Within DFT-r2SCAN, CdAl4As4S (R3m) (-0.75% biaxial strain in the (0001) plane) is found to have a wavenumber of the lowest-lying optical phonon at the Brillouin zone centre (negative if imaginary) of 41.51 cm⁻¹, a mean κ_lat (T = 300 K) of 20.29 W/m-K, a κ_lat ⊥ c at 300 K of 26.36 W/m-K and a directionally averaged lattice thermal conductivity at 300 K without isotope scattering of 20.55 W/m-K. In3GaP2Sb2 (C2) (+2% biaxial strain in the (100) plane) was studied in DFT-r2SCAN, where its calculated minimum direct energy gap equals 0.315 eV.